- hexagonal Cu2Ni7 (space group P-62m, hexagonal): EAM (force field) C44 29.88 GPa, VRH Poisson's ratio 0.358, longitudinal sound speed in the polycrystalline material 5.019 km/s, S-wave velocity of the polycrystalline material 2.358 km/s, θ_D^el 351.4 K
- tetragonal AlPdZr2 (space group P4/mmm, tetragonal): MACE-MPA-0 (machine-learned potential) C44 58.08 GPa, VRH Poisson's ratio 0.362, longitudinal sound speed in the polycrystalline material 4.832 km/s, S-wave velocity of the polycrystalline material 2.246 km/s, θ_D^el 282.4 K
- tetragonal RaLi2GeSe4 (space group I-42m, tetragonal): PET-MAD-S 1.6 (machine-learned potential) C44 17.09 GPa, VRH Poisson's ratio 0.328, longitudinal sound speed in the polycrystalline material 3.568 km/s, S-wave velocity of the polycrystalline material 1.804 km/s, θ_D^el 199.6 K
- tetragonal FeRuLaSi2 (space group I-4m2, tetragonal): MACE-MPA-0 (machine-learned potential) C44 74.09 GPa, VRH Poisson's ratio 0.257, longitudinal sound speed in the polycrystalline material 5.591 km/s, S-wave velocity of the polycrystalline material 3.199 km/s, θ_D^el 410.1 K
- tetragonal Pt2CoZr (space group I4/mmm, tetragonal): EAM (force field) C44 47.37 GPa, VRH Poisson's ratio 0.407, longitudinal sound speed in the polycrystalline material 3.998 km/s, S-wave velocity of the polycrystalline material 1.585 km/s, θ_D^el 213.3 K
- rhombohedral BiSrBaAt (space group R3m, rhombohedral): PET-MAD-S 1.6 (machine-learned potential) C44 15.25 GPa, VRH Poisson's ratio 0.257, longitudinal sound speed in the polycrystalline material 2.550 km/s, S-wave velocity of the polycrystalline material 1.458 km/s, θ_D^el 134.6 K
- CaLa2As2 (space group P4/mbm): PET-OMat-S (machine-learned potential) C44 33.22 GPa, VRH Poisson's ratio 0.233, longitudinal sound speed in the polycrystalline material 4.207 km/s, S-wave velocity of the polycrystalline material 2.483 km/s, θ_D^el 269.9 K
- tetragonal potassium manganese chloride (KMnCl3) (space group P4/mbm, tetragonal): PET-OMat-S (machine-learned potential) (remark: not the ground state) C44 15.69 GPa, VRH Poisson's ratio 0.304, longitudinal sound speed in the polycrystalline material 4.437 km/s, S-wave velocity of the polycrystalline material 2.352 km/s, θ_D^el 266.1 K
- cubic CrMoV2 (space group Fm-3m, cubic): PBEsol C44 43.87 GPa, VRH Poisson's ratio 0.371, longitudinal sound speed in the polycrystalline material 6.409 km/s, S-wave velocity of the polycrystalline material 2.906 km/s, θ_D^el 414.9 K
- tetragonal Co3Cr (space group I4/mmm, tetragonal): MEAM (force field) C44 69.04 GPa, VRH Poisson's ratio 0.352, longitudinal sound speed in the polycrystalline material 5.714 km/s, S-wave velocity of the polycrystalline material 2.730 km/s, θ_D^el 409.4 K
- hexagonal PdCu3Co12 (space group P-6m2, hexagonal): EAM (force field) C44 53.71 GPa, highest Γ-point phonon frequency of the simulation cell 307.9 1/cm, energy relative to the composition-weighted average of Co3Cu and Co3Pd in their P-6m2 forms -3.289 meV atom⁻¹, VRH Poisson's ratio 0.340, longitudinal sound speed in the polycrystalline material 5.208 km/s, S-wave velocity of the polycrystalline material 2.562 km/s
- tetragonal CdBeSi2P4 (space group I-4, tetragonal): PET-OMat-S+D3(BJ) (machine-learned potential) C44 66.83 GPa, highest Γ-point phonon frequency of the simulation cell 544.9 1/cm, VRH Poisson's ratio 0.260, longitudinal sound speed in the polycrystalline material 6.817 km/s, S-wave velocity of the polycrystalline material 3.882 km/s, θ_D^el 486.0 K
- rhombohedral calcium zirconate (CaZrO3) (space group R-3, rhombohedral): rigid-ion Morse (force field) C44 62.76 GPa, VRH Poisson's ratio 0.312, longitudinal sound speed in the polycrystalline material 7.228 km/s, S-wave velocity of the polycrystalline material 3.775 km/s, θ_D^el 522.7 K
- MgSc2Zn (space group P4mm): PET-OMAD-S (machine-learned potential) C44 52.34 GPa, VRH Poisson's ratio 0.223, longitudinal sound speed in the polycrystalline material 5.194 km/s, S-wave velocity of the polycrystalline material 3.102 km/s, θ_D^el 373.4 K
- MgCu2TiS4 (space group I-4): PBEsol C44 22.60 GPa, highest Γ-point phonon frequency of the simulation cell 409.1 1/cm, VRH Poisson's ratio 0.396, longitudinal sound speed in the polycrystalline material 5.438 km/s, S-wave velocity of the polycrystalline material 2.253 km/s, θ_D^el 283.3 K
- rhombohedral La8As5S3 (space group R-3m, rhombohedral): MACE-MPA-0 (machine-learned potential) C44 53.41 GPa, VRH Poisson's ratio 0.255, longitudinal sound speed in the polycrystalline material 4.600 km/s, S-wave velocity of the polycrystalline material 2.637 km/s, θ_D^el 287.1 K
- tetragonal GaPdRuZr (space group I-4m2, tetragonal): PET-OMat-S (machine-learned potential) C44 70.86 GPa, VRH Poisson's ratio 0.351, longitudinal sound speed in the polycrystalline material 5.045 km/s, S-wave velocity of the polycrystalline material 2.420 km/s, θ_D^el 320.6 K
- rhombohedral AlGaSe3 (space group R3c, rhombohedral): SevenNet-0 (machine-learned potential) C44 10.66 GPa, VRH Poisson's ratio 0.409, longitudinal sound speed in the polycrystalline material 4.245 km/s, S-wave velocity of the polycrystalline material 1.662 km/s, θ_D^el 200.7 K
- rhombohedral SnPbBi2O6 (space group R3, rhombohedral): PBEsol (remark: doubtful: the cell is unstable against strain in DFT) C44 25.63 GPa, VRH Poisson's ratio 0.445, longitudinal sound speed in the polycrystalline material 3.305 km/s, S-wave velocity of the polycrystalline material 1.043 km/s, θ_D^el 141.3 K
- tetragonal AuMoZr2 (space group P4/mmm, tetragonal): PET-OMAD-S (machine-learned potential) C44 47.03 GPa, VRH Poisson's ratio 0.366, longitudinal sound speed in the polycrystalline material 4.298 km/s, S-wave velocity of the polycrystalline material 1.976 km/s, θ_D^el 249.7 K
- tetragonal Al2Ni9Mo (space group P4/mmm, tetragonal): MACE-MPA-0 (machine-learned potential) C44 132.7 GPa, VRH Poisson's ratio 0.288
- tetragonal Co2ZrP2 (space group I4/mmm, tetragonal): MACE-MPA-0 (machine-learned potential) C44 77.17 GPa, VRH Poisson's ratio 0.326, longitudinal sound speed in the polycrystalline material 6.558 km/s, S-wave velocity of the polycrystalline material 3.334 km/s, θ_D^el 477.2 K
- tetragonal MoZrN (space group P4/nmm, tetragonal): PET-OMAD-S (machine-learned potential) C44 119.9 GPa, VRH Poisson's ratio 0.270, longitudinal sound speed in the polycrystalline material 7.065 km/s, S-wave velocity of the polycrystalline material 3.965 km/s, θ_D^el 556.9 K
- tetragonal AuSrP (space group I41md, tetragonal): MACE-MPA-0 (machine-learned potential) C44 24.62 GPa, VRH Poisson's ratio 0.294, longitudinal sound speed in the polycrystalline material 3.705 km/s, S-wave velocity of the polycrystalline material 2.002 km/s, θ_D^el 232.0 K